We ran optB86b-vdW on r2SCAN geometries on dissolved Sb in scandium trialuminide [Pm3̄m] (rich limits from the elemental reference phases or the onset of spontaneous vacancy formation, neglecting secondary compound phases) (remark: the same calculation in r2SCAN missed its lab check) and found that its equilibrium activation energy of diffusion by Al vacancies, from its most stable site (Al-rich) is 2.07 eV and its equilibrium activation energy of diffusion by Al vacancies, from its most stable site (Sc-rich) is 1.43 eV.
We ran RPBE on r2SCAN geometries on dissolved Bi in ScAl [Pm3̄m] (rich limits from the elemental reference phases or the onset of spontaneous vacancy formation, neglecting secondary compound phases) (remark: the same calculation in r2SCAN missed its lab check; this route is in doubt) and found that its equilibrium activation energy of diffusion by Al vacancies, from its most stable site (Sc-rich) is 2.41 eV and its equilibrium activation energy of diffusion by Al vacancies, from its most stable site (Al-rich) is 3.27 eV.
We ran optB86b-vdW on r2SCAN geometries on dissolved Zr in rhodium aluminide [Pm3̄m] (rich limits from the elemental reference phases or the onset of spontaneous vacancy formation, neglecting secondary compound phases) (remark: the same calculation in r2SCAN missed its lab check) and found that its equilibrium activation energy of diffusion by Al vacancies, from its most stable site (Rh-rich) is 2.18 eV and its equilibrium activation energy of diffusion by Al vacancies, from its most stable site (Al-rich) is 3.91 eV.
We ran RPBE on r2SCAN geometries on dissolved Ag in AuAl2 [Fm-3m] (rich limits set by the pure elements or spontaneous vacancies, ignoring other compounds) (remark: the same calculation in r2SCAN missed its lab check) and found that its equilibrium activation energy of diffusion by Al vacancies, from its most stable site (Au-rich) is 1.64 eV and its equilibrium activation energy of diffusion by Al vacancies, from its most stable site (Al-rich) is 3.02 eV.
When dissolved Cu in niobium trialuminide [I4/mmm] (rich limits from the elemental reference phases or the onset of spontaneous vacancy formation, neglecting secondary compound phases) is calculated with optB86b-vdW on r2SCAN geometries (remark: the same calculation in r2SCAN missed its lab check), the equilibrium activation energy of diffusion by Al vacancies, from its most stable site (Nb-rich) is 3.18 eV and the equilibrium activation energy of diffusion by Al vacancies, from its most stable site (Al-rich) is 3.76 eV.
When dissolved Ca in nickel monoaluminide [Pm3̄m] (rich limits from the elemental reference phases or the onset of spontaneous vacancy formation, neglecting secondary compound phases) is calculated with RPBE on r2SCAN geometries (remark: the same calculation in r2SCAN missed its lab check), the equilibrium activation energy of diffusion by Al vacancies, from its most stable site (Ni-rich) is 2.23 eV and the equilibrium activation energy of diffusion by Al vacancies, from its most stable site (Al-rich) is 3.27 eV.